Calculated properties

With r2SCAN, we obtain for In2Ga3Al2As7 (R3m) a directional harmonic mean hole mass ⟨1/mh*⟩⁻¹ of 0.170 m₀. Calculations on rhombohedral InAl₃PSb₃ (R3m, no. 160) with OFR2 yield a directional harmonic mean hole mass ⟨1/mh*⟩⁻¹ of 0.185 m₀. With MS2, we obtain for cubic LiTiRhPb (F4̄3m, no. 216) (remark: doubtful) a directional harmonic mean hole mass ⟨1/mh*⟩⁻¹ of 0.917 m₀. Calculations on triclinic RbAlBr₆ (P1, no. 1) with r2SCAN (remark: doubtful) yield a directional harmonic mean hole mass ⟨1/mh*⟩⁻¹ of 4.309 m₀. With r2SCAN, we obtain for orthorhombic LuAlTa₂O₈ (Imm2, no. 44) a directional harmonic mean hole mass ⟨1/mh*⟩⁻¹ of 3.086 m₀. Calculations on rhombohedral Y₂SSe₂ (R3̄m, no. 166) with r2SCAN+D3(BJ) yield a directional harmonic mean hole mass ⟨1/mh*⟩⁻¹ of 0.995 m₀. Calculations on orthorhombic BaSnO₂ (Pmmn, no. 59) with r2SCAN+D3(BJ) yield a directional harmonic mean hole mass ⟨1/mh*⟩⁻¹ of 1.852 m₀. Calculations on RbScGeBr6 (P312) with LDA (remark: doubtful) yield a directional harmonic mean hole mass ⟨1/mh*⟩⁻¹ of 4.975 m₀. Calculations on tetragonal K₂AuH₅ (I4mm, no. 107) with PBEsol+SOC yield a directional harmonic mean hole mass ⟨1/mh*⟩⁻¹ of 2.046 m₀. Calculations on monoclinic KSeO₂Cl (P2₁/m, no. 11) with r2SCAN (remark: doubtful) yield a directional harmonic mean hole mass ⟨1/mh*⟩⁻¹ of 0.834 m₀. Calculations on AlGa2AsO7 (Cm) with TASK yield a directional harmonic mean hole mass ⟨1/mh*⟩⁻¹ of 4.780 m₀. With LDA, we obtain for rhombohedral Ag₂PtF₆ (R3̄, no. 148) (remark: doubtful: it relaxed to a cell whose proportions differ from the given one's by over 8%) a directional harmonic mean hole mass ⟨1/mh*⟩⁻¹ of 4.133 m₀, an arithmetic mean of the Voigt and Reuss shear moduli of 7.58 GPa, a Young's modulus (Voigt–Reuss–Hill average) of 21.65 GPa, a c11 of 101.1 GPa and a c12 of 76.29 GPa. With HISS, we obtain for Ba2AlTaO6 (P4/mmm) (remark: doubtful) a directional harmonic mean hole mass ⟨1/mh*⟩⁻¹ of 1.426 m₀. Calculations on rhombohedral CdAl₄Sb₄Te (R3m, no. 160) with r2SCAN yield a directional harmonic mean hole mass ⟨1/mh*⟩⁻¹ of 0.221 m₀. With rVV10, we obtain for InGaAl4Te6 (Cm) a directional harmonic mean hole mass ⟨1/mh*⟩⁻¹ of 0.341 m₀, an arithmetic mean of the Voigt and Reuss shear moduli of 12.65 GPa, a Young's modulus (Voigt–Reuss–Hill average) of 32.14 GPa, a highest phonon frequency at q = 0 for the cell used in the calculation of 400.3 cm⁻¹, an alloy formation enthalpy from the C2/m parent compounds GaAl₂Te₃ and InAl₂Te₃ of 2.763 meV per atom and a Poisson's ratio (Voigt–Reuss–Hill average) of 0.270. Calculations on cubic BaSrSn (F4̄3m, no. 216) with MS-PBEl yield a directional harmonic mean hole mass ⟨1/mh*⟩⁻¹ of 0.597 m₀. With AM05, we obtain for cubic SrZrF₆ (Fm3̄m, no. 225) (remark: doubtful) a directional harmonic mean hole mass ⟨1/mh*⟩⁻¹ of 6.103 m₀. With r2SCAN, we obtain for rocksalt CsF (Fm3̄m, no. 225) ([001] axis strained uniaxially by +1.6%) a directional harmonic mean hole mass ⟨1/mh*⟩⁻¹ of 1.953 m₀, an E_strained − E_unstrained of 0.714 meV per atom and a uniaxial stress (tension positive) of 0.678 GPa. Calculations on monoclinic Ag₂HgSnSe₃S (Cm, no. 8) with HSE06 yield a directional harmonic mean hole mass ⟨1/mh*⟩⁻¹ of 0.198 m₀ and an alloy formation enthalpy from the I4̄2m parent compounds Ag₂HgSnS₄ and Ag₂HgSnSe₄ of 1.239 meV per atom. Calculations on tetragonal CsK₂AsO₄ (I4̄2m, no. 121) with r2SCAN (remark: doubtful) yield a directional harmonic mean hole mass ⟨1/mh*⟩⁻¹ of 3.635 m₀. Calculations on monoclinic LaGaSeS (Pm, no. 6) with TM yield a directional harmonic mean hole mass ⟨1/mh*⟩⁻¹ of 0.408 m₀. Calculations on hexagonal RbCsY₂Se₄ (P6̄m2, no. 187) with LDA (VWN) yield a directional harmonic mean hole mass ⟨1/mh*⟩⁻¹ of 0.542 m₀. Calculations on rhombohedral B₃Al₄P₃As₄ (R3m, no. 160) with r2SCAN+rVV10 yield a directional harmonic mean hole mass ⟨1/mh*⟩⁻¹ of 0.312 m₀. With vdW-DF-C09, we obtain for rhombohedral Cu₃VSe₃Te (R3m, no. 160) a directional harmonic mean hole mass ⟨1/mh*⟩⁻¹ of 0.506 m₀. With r2SCAN+D3(BJ), we obtain for orthorhombic BTeF (Amm2, no. 38) a directional harmonic mean hole mass ⟨1/mh*⟩⁻¹ of 0.540 m₀. Calculations on monoclinic AgCdAlTe₃ (Cm, no. 8) with TM (remark: doubtful) yield a directional harmonic mean hole mass ⟨1/mh*⟩⁻¹ of 0.658 m₀. Calculations on Na2H4O2BrI (Pmm2) with PBEsol (remark: doubtful) yield a directional harmonic mean hole mass ⟨1/mh*⟩⁻¹ of 0.988 m₀. Calculations on monoclinic ScPO₄ (P2/c, no. 13) with LDA yield a directional harmonic mean hole mass ⟨1/mh*⟩⁻¹ of 1.903 m₀. With BEEF-vdW, we obtain for monoclinic Pb₂Sn₂HgSe₅ (Cm, no. 8) a directional harmonic mean hole mass ⟨1/mh*⟩⁻¹ of 0.255 m₀. With LDA, we obtain for monoclinic Cd₃ZnSe₄ (Cm, no. 8) a directional harmonic mean hole mass ⟨1/mh*⟩⁻¹ of 0.157 m₀, an arithmetic mean of the Voigt and Reuss shear moduli of 18.60 GPa, a Young's modulus (Voigt–Reuss–Hill average) of 50.45 GPa, a Poisson's ratio (Voigt–Reuss–Hill average) of 0.357, a longitudinal sound speed in the polycrystalline material of 3.815 km/s and a polycrystalline transverse sound velocity of 1.801 km/s. Calculations on orthorhombic Ga₂Al₃P₄As (Imm2, no. 44) with LDA yield a directional harmonic mean hole mass ⟨1/mh*⟩⁻¹ of 0.268 m₀. With TASK, we obtain for Ag2PbBr4 (C2/m) a directional harmonic mean hole mass ⟨1/mh*⟩⁻¹ of 1.640 m₀.